| Compound | Symmetry | Case | Functional | Remark | Result |
|---|---|---|---|---|---|
| a free-standing (100) film of 6 cation layers cut from monoclinic (P21/c) ZrO2 | - | with 1 × (O added as a peroxide) on each face per 28 Å² cell | r2SCAN+rVV10 | not checked against measurements; the k-mesh can miss a band edge | electron affinity from the bulk CBM, averaged over both surfaces 3.74 eV |
| H-terminated Si(100)-(2×1) (one H per dimer atom) | - | band of the symmetric B-Cl stretch of Cl bonded to B (mixed with the motion of the slab's own bonds; Si-B stretch of B bonded to two Cl and Si; one mode per cell) at the reacting site after the step Si-H* + BCl3 → Si-BCl2* + HCl, lateral cell size 1.2 nm² | PBEsol | not checked against measurements; the product may have lower forms; less sure, as it couples to atoms that were held; rough, from few k-points | total in-plane IR intensity per cell (both components added) 3.1 km/mol |
| Al,Ti-codoped t-HfO2 (P42/nmc) with 6.25% Al and 3.12% Ti on the cation sublattice and 1.56% of O sites vacant for charge compensation | - | zero stress, one Hf29Al2TiO63 special quasirandom structure (SQS) | HSE06 on r2SCAN+rVV10 geometries | not checked against measurements; the tetragonal cell is distorted, and is tetragonal only on average | calculated E_gap (counting any defect levels) 4.84 eV |
| OH-covered amorphous SiO2 (4.1 nm⁻²) | - | etch step (*O)SiF3 + HF(g) → *OH + SiF4(g) (HF breaking the last Si-O back bond; once the site has reacted with 1 HF), initial first coordination shell of one Si: F at 1.56, 1.57, 1.57 Å and O at 1.59 Å, in-plane cell area 1.45 nm² | r2SCAN+rVV10 | one patch of a glass that a learned potential made; one site of one small amorphous model; the saddle covers only part of the step; the surface is metastable, as it has a lower form | ZPE correction to the activation energy from the adsorbed state -0.08 eV; ZPE correction to ETS (referenced to separated reactants) 0.00 eV |
| Rh | Fm-3m | Ca on Rh's site | PBEsol + defect scattering theory | - | specific residual resistivity (dilute limit) 3.24 μΩ cm per at.% |
| rutile tin dioxide | P42/mnm | F-for-O substitution, charge +1, atom: O with 3 Sn at 2.04 to 2.11 Å and 1 F at 2.60 Å, 2.6 Å from the defect | r2SCAN ΔSCF | such values missed their lab check | binding-energy shift of the O 1s photoemission peak from its position in the defect-free material 0.72 eV; initial-state contribution to the O 1s core-level shift relative to the perfect crystal 0.73 eV; core-hole screening component of the oxygen 1s XPS chemical shift vs. the defect-free crystal -0.01 eV |
| nucleophilic cleavage by F⁻ of the Si–N bond in the Si(OH)3-N(SiH3)2 cluster model of Si3N4 in aqueous media | - | 3 extra explicit H2O, [etchant] = 1 M, associative alternative to the lowest pathway found | ωB97M-V/C-PCM//B3LYP-D4 | this method missed its lab check; ωB97M-V's Si-N barriers are far below those from measured etch rates | Gibbs free energy of activation ΔG‡ at 25 °C for the greatest climb from the reactants or any previously reached minimum 75.1 kJ/mol |
| bare Ru(0001) slab | - | C atom (bonded to 2 O, and to 3 Ru of the surface) of intact adsorbed CO2, adsorbed at an areal density of 0.99/nm² | RPBE ΔSCF on r2SCAN+rVV10 geometries | not checked against measurements | C 1s binding energy shift relative to C bonded to 2 O in gas-phase CO2, with the work function of the adsorbate-free surface added -6.18 eV |
| S substituting for Mo at the coincidence interface of tetragonal MoSi2(110) with Ti-terminated TiN(111) | - | substituting for Mo 0.5 Å from the interface plane, one solute atom per 0.71 nm², matched at 4:9 surface cells, rotated by 0.1°, TiN strained by 0.9% and 0.6% | r2SCAN | not checked against measurements; an idealized interface, with no sites tried inside the TiN; the solute relaxes over 1 Å off that site | solute binding energy relative to a substitutional site in bulk MoSi2, negative if bound -2.26 eV |
| CH3C(CH2)(CH3)NH2 adsorbed on Ir(111) | - | - | RPBE//rev-vdW-DF2 | the same calculation in rev-vdW-DF2 missed its lab check | energy of formation from CH4(g), NH3(g) and H2(g) 3.33 eV |
| polar orthorhombic (Pca21) ZrO2 with Nd on 12.5% of the cation sites and compensating vacancies on 3.12% of the O sites | - | stress-free, one quasi-random Zr28Nd4O62 cell, single domain, axis 1 the long one and 3 along the polarization as counted from fluorite | PBEsol | not checked against measurements; the polar phase is strongly distorted | C44 63 GPa; C55 56 GPa; C66 73 GPa |
| Ti(N(CH3)2)2Cl2 + AlCl2 → Ti(N(CH3)2)2Cl + AlCl3 (all species adsorbed on γ-TiAl(110), Al termination) | - | - | harmonic transition-state theory on rev-vdW-DF2 | this method missed its lab check on barriers | lg(kf/s⁻¹) at 200 °C, site-normalised, unit coverages 7.6; lg(kf/s⁻¹) at 300 °C, site-normalised, unit coverages 8.4; lg(kf/s⁻¹) at 400 °C, site-normalised, unit coverages 9.0; log10(k_rev/s⁻¹) at 300 °C, per site at unit coverages 7.8 |
| polar orthorhombic (Pca21) Hf0.5Zr0.5O2 with La on 12.5% of the cation sites, Ge on 6.25% of the cation sites and compensating vacancies on 3.12% of the O sites | - | stress-free, one quasi-random Hf13Zr13La4Ge2O62 cell, single domain, axis 1 the long one and 3 along the polarization as counted from fluorite | PBEsol | not checked against measurements | piezoelectric charge constant d33 -1.1 pm/V; piezoelectric charge constant d31 0.3 pm/V; piezoelectric charge constant d32 -0.9 pm/V; piezoelectric charge constant d15 6.9 pm/V; piezoelectric charge constant d24 20.1 pm/V; effective thin-film piezoelectric constant d33,f, clamped in plane, along c -1.35 pm/V |
| substitutional Al on the Ta site in amorphous Ta36Si14N50 | - | sample mean, one value per site | r2SCAN | a learned potential made the glass | electrons lost by Al according to Bader charge analysis 2.41 e; Al Bader volume 3.9 Å^3; local magnetic moment of Al 0.0 μ_B; d_min(Al–X), X = any neighbouring atom 1.93 angstrom |
| IGZO | P2/m | N-for-O substitution, Ga and Zn ordered in rows, charge -1, Cs symmetry, local vibrational mode: the 2nd highest of 2 | PBEsol at r2SCAN's lattice | its lab check passed, but had no case like this; may lie within the host's longitudinal optical band | harmonic vibrational frequency 683 1/cm |
| formation of H2O and Ge(GeH3)3(OGeH3) from H2O2 and Ge(GeH3)4 in aqueous solution | - | 1 M in pure H2O, no dissociation, no explicit solvent waters | LC-ωPBE-D3(BJ)/SMD//B3LYP-D4 | checked against only a few measurements | Gibbs free energy of reaction at 25 °C -325.6 kJ/mol |
| outward diffusion of O at the Si-terminated tetragonal MoSi2(112) surface | - | 1.2 O atoms/nm², from its most stable site 2.15 to 4.3 Å deep to that up to 2.15 Å deep | BEEF-vdW on rescaled rev-vdW-DF2 geometries | not checked against measurements | overall energy barrier without zero-point correction 0.23 eV |
| IrAl | Pm-3m | F randomly substituted for Ir, defect-to-lattice-site ratio 2.8:100, corresponding to 6% of the iridium positions | PBEsol | many defects may have changed form on relaxing | typical dNN(F–F) 4.75 angstrom; typical interatomic distance from fluorine to the closest iridium atom 2.65 angstrom; typical interatomic distance from fluorine to the closest aluminum atom 1.98 angstrom; typical dNN(Ir–Ir) 2.96 angstrom; typical interatomic distance from iridium to the closest aluminum atom 2.57 angstrom; typical dNN(Al–Al) 2.96 angstrom |
| In-substituted RuAl(100) (Al-terminated, one Al → In, site depth 2.8 Å) | - | - | rev-vdW-DF2 | - | height h of In above the top atoms of the bare surface -2.77 angstrom; In displacement from the ideal lattice site 0.04 angstrom; d_min(In–Ru) 2.65 angstrom; d_min(In–Al) 2.88 angstrom; atoms-in-molecules (AIM) charge of indium 0.44 e; Δr_max (host atoms) 0.12 angstrom |
| uncovered Ru(0001) compared with a SiOCH surrogate, methylated amorphous SiO2 carrying 2.8 Si-bound CH3 and 1.4 OH per nm² | - | initial uptake of bis(ethylcyclopentadienyl)ruthenium after the inhibitor (dimethylamino)trimethylsilane (100 Pa; a layer with a one-molecule gap in each cell wherever it stays, which leaves SiOCH with none), P_prec = 10 Pa | transition-state theory on r2SCAN+rVV10 (no better than guessing on published processes) | this method missed its lab check on sticking probabilities; first steps on ideal surfaces, not a film's selectivity; one patch of a glass that a learned potential made; the limits are for a further step that takes 1 s or no time; the slab may have a lower form; this approach missed its lab check on selectivity; uptake on Ru(0001) may be too high; uptake on SiOCH may be too high | lower limit of log10 of the uptake-rate ratio Ru(0001)/SiOCH at 150 °C 18.8; log10(uptake rate on Ru(0001) / uptake rate on SiOCH) at 150 °C, upper limit 22.8 |
| NiAl | Pm-3m | stoichiometric crystal | r2SCAN + transition-state theory with r2SCAN vibrations | this method missed its lab check on diffusion in compounds; a lower path may exist | activation energy for net-transport (not tracer) diffusion of Al at 300 °C 3.39 eV; log10 of the mass-transport (non-tracer) diffusion coefficient of Al in cm²/s at 100 °C -46.6; log10 of the mass-transport (non-tracer) diffusion coefficient of Al in cm²/s at 300 °C -30.6; log10 of the mass-transport (non-tracer) diffusion coefficient of Al in cm²/s at 400 °C -26.2; frequency factor D0 for net Al transport (not the tracer value) 0.1 cm²/s; ΔV* for Al diffusion (net transport, not tracer) 1.31 atomic volumes |
| Ge(110), with one H on each top Ge atom | - | etch step (*Ge)(*GeH)2GeF + HF(g) → (*Ge)(*GeH)GeF2 + *GeH2 (HF breaking the Ge-Ge chain bond), 1.36 nm² cell | transition-state theory on r2SCAN+rVV10 | this method missed its lab check on barriers | log10 of the elementary-step rate per free surface site in s⁻¹ from the gas at p = 1 Torr and T = 25 °C -21.4; log10 of the elementary-step rate per free surface site in s⁻¹ from the gas at p = 1 Torr and T = 250 °C -10.9; log10 of the elementary-step rate per free surface site in s⁻¹ from the gas at p = 1 Torr and T = 600 °C -5.2; log₁₀[k(25 °C)/s⁻¹] for reaction from the adsorbed complex -19.2; log₁₀[k(250 °C)/s⁻¹] for reaction from the adsorbed complex -5.8; log₁₀[k(600 °C)/s⁻¹] for reaction from the adsorbed complex 1.4 |
| gaseous Si(SiH3)⁻ | - | triplet, anion of: (silyl)silicon | ωB97M-V//ωB97X-D3(BJ) | the singlet is spin-contaminated, so the true gap is probably about twice this | singlet–triplet electronic energy gap (ES − ET) 0.29 eV |
| amorphous Ta2O5 with 4.7 OH per nm², carrying the product of O-H* + Ru(dmbd)(CO)3 → O-Ru(CO)3(dmbd·H)* | - | H2 adsorbed, 1.27 nm² cell, gas at 10 Pa | transition-state theory on optB88-vdW//r2SCAN+rVV10 | not checked against measurements; one patch of a glass that a learned potential made; the precursor's own reaction is doubtful; the slab has a lower form | log10 of the fractional coverage of physisorbed or chemisorbed intact molecules in equilibrium with the gas at 250 °C, not counting reactions -6.8 |